First-principles data

crystal	symmetry	case	functional	calculated E$_g$ [eV]
ordered W$_{0.25}$Mo$_{0.75}$O$_2$	P$\bar{6}$m2, no. 187	+2% uniaxial deformation along [1$\bar{1}$00], cell otherwise fixed	LDA	0.3
ordered AlAs$_{0.5}$Sb$_{0.5}$	R3m, no. 160	[1$\bar{1}$00], [0001] shear strain component = +3%	rSCAN	0.9